Calculations on Co(tmeda)(C2H5)Cl adsorbed on Al/Co-terminated CoAl(110) (tmeda: tetramethylethylenediamine) with rev-vdW-DF2 (remark: the program warned about an electronic state; some starts fell apart, so it may be short-lived) yield an adsorbate Co–C bond length of 1.95 Å, a length of the longest C-H bond within the adsorbed species of 1.21 Å, a d_C–C of the adsorbed species of 1.52 Å, an adsorbate Co–N bond length of 2.21 Å, a length of the longest C-N bond within the adsorbed species of 1.49 Å and an adsorbate Co–Cl bond length of 2.38 Å.